First-principles data

Ba3ZrO5 [#25], temperature: 300 / Boltzmann equation in r2SCAN / mean width of the phonons, as a share of their frequency, at 300 K by the Boltzmann equation in r2SCAN: 16.4 %
Pb4Er4HgS11 [#12], temperature: 300 / Boltzmann equation in r2SCAN / mean width of the phonons, as a share of their frequency, at 300 K by the Boltzmann equation in r2SCAN: 17.8 %
vacancy-ordered double perovskite caesium hafnium chloride, temperature: 300 / Boltzmann equation in r2SCAN / mean width of the phonons, as a share of their frequency, at 300 K by the Boltzmann equation in r2SCAN: 9.8 %
tetragonal BaO2 [I4/mmm], temperature: 300 / Boltzmann equation in r2SCAN / mean width of the phonons, as a share of their frequency, at 300 K by the Boltzmann equation in r2SCAN: 14.7 %
sodium borofluoride [#88], temperature: 300 / Boltzmann equation in r2SCAN / mean width of the phonons, as a share of their frequency, at 300 K by the Boltzmann equation in r2SCAN: 9.1 %
Li2BeCl4 [#148], temperature: 300 / Boltzmann equation in r2SCAN / mean width of the phonons, as a share of their frequency, at 300 K by the Boltzmann equation in r2SCAN: 8.5 %
K3AsO4 [#62], temperature: 300 / Boltzmann equation in r2SCAN / mean width of the phonons, as a share of their frequency, at 300 K by the Boltzmann equation in r2SCAN: 11.9 %